compound	space group	system	method	remark	E_f [eV]
monoclinic Mg₂Cd₂HgTe₅	No. 5	neutral Te-site vacancy (V_Te) (next to 2 Cd and 2 Mg), 30-atom supercell, referenced to the pure elements	MACE-MPA-0 (machine-learned potential)	-	2.8
rhombohedral Ga₆AlAs₇	No. 146	neutral antisite Ga on the As sublattice (Ga_As) (site 3 of 3), 42-atom supercell, referenced to the pure elements	GGA-PBEsol	doubtful	2.1
monoclinic MgY₃Rh₈	No. 8	neutral Rh-site vacancy (V_Rh) (site 1 of 4), 36-atom supercell, referenced to the pure elements	MACE-MPA-0 (machine-learned potential)	-	1.8
monoclinic Hg₆ZnSe₃Te₄	No. 8	neutral antisite Se on the Te sublattice (Se_Te) (site 2 of 4), 42-atom supercell, referenced to the pure elements	GGA-PBEsol	-	-0.2
tetragonal Ca₂AuCu	No. 123	neutral Au-site vacancy (V_Au), 32-atom supercell, referenced to the pure elements	r2SCAN+SOC	-	1.6
rhombohedral Sc₃InGaN₅	No. 160	neutral interstitial O atom (Oᵢ), 40-atom supercell, referenced to the pure elements	r2SCAN+D3(BJ)-ATM	doubtful: it includes the strain energy of another functional's geometry	0.8
tetragonal Au₄InBiSb₂	No. 139	neutral antisite In on the Bi sublattice (In_Bi), 32-atom supercell, referenced to the pure elements	r²SCAN	-	-0.5
monoclinic ordered Hg₀.₃₇₅Zn₀.₆₂₅Te	No. 8	neutral Zn-site vacancy (V_Zn) (site 1 of 4), 32-atom supercell, referenced to the pure elements	r²SCAN	-	2.3
tetragonal BeCdHg₆Se₈	No. 111	neutral interstitial H atom (Hᵢ), 32-atom supercell, referenced to the pure elements	r²SCAN	doubtful: it includes the strain energy of another functional's geometry	1.3
monoclinic HfGe₃O₈	No. 10	neutral interstitial Li atom (Liᵢ), 48-atom supercell, referenced to the pure elements	AM05	doubtful: it includes the strain energy of another functional's geometry	-0.2
trigonal HfTaSe₄	No. 164	neutral antisite Ta on the Hf sublattice (Ta_Hf), 36-atom supercell, referenced to the pure elements	rev-vdW-DF2	-	1.7
tetragonal Mg₄AuCu	No. 97	neutral Au-site vacancy (V_Au), 48-atom supercell, referenced to the pure elements	GGA-PBEsol	-	2.1